DFT results

With rev-vdW-DF2, we obtain for the reaction Mo((CH3)3CN)2Cl2(g) + 3/4 (CH3)2NNH2(g) → Mo(s) + 5/2 CH3C(CH3)NH(g) + 3/4 CH3NCH2(g) + 1/4 CH3CN(g) + 2 HCl(g) (remark: this method missed its lab check, putting depositions too far uphill) an electronic reaction energy of 3.12 eV, a reaction free energy with each gas at 1 bar (200 °C) of -0.16 eV, a reaction free energy with each gas at 1 bar (300 °C) of -0.76 eV and a reaction free energy with each gas at 1 bar (400 °C) of -1.35 eV.

With RPBE//rev-vdW-DF2, we obtain for the reaction Ru(C6H6)(chd)(g) + 12 NH3(g) → Ru(s) + 12 HCN(g) + 19 H2(g) (chd: 1,3-cyclohexadiene) (remark: this method missed its lab check, putting depositions too far uphill) an electronic reaction energy of 23.08 eV, a reaction free energy with each gas at 1 bar (200 °C) of 6.98 eV, a reaction free energy with each gas at 1 bar (300 °C) of 4.55 eV and a reaction free energy with each gas at 1 bar (400 °C) of 2.06 eV.

Calculations on the reaction 1/2 [IrCl3]2(g) + 3/4 Si2H6(g) → Ir(s) + 3/2 SiCl2(g) + 9/4 H2(g) with optB88-vdW//rev-vdW-DF2 (remark: this method missed its lab check, putting depositions too far uphill) yield an electronic reaction energy of -2.16 eV, a reaction free energy with each gas at 1 bar (200 °C) of -3.84 eV, a reaction free energy with each gas at 1 bar (300 °C) of -4.15 eV and a reaction free energy with each gas at 1 bar (400 °C) of -4.47 eV.

With RPBE//rev-vdW-DF2, we obtain for the reaction Rh(C2H4)2(acac)(g) + 2 (CH3)3CNH2(g) → Rh(s) + 2 CH2CNH(g) + 2 CH2CO(g) + 9/2 C2H6(g) (acac: acetylacetonate) (remark: this method missed its lab check, putting depositions too far uphill) an electronic reaction energy of 2.54 eV, a reaction free energy with each gas at 1 bar (200 °C) of -2.36 eV, a reaction free energy with each gas at 1 bar (300 °C) of -3.26 eV and a reaction free energy with each gas at 1 bar (400 °C) of -4.15 eV.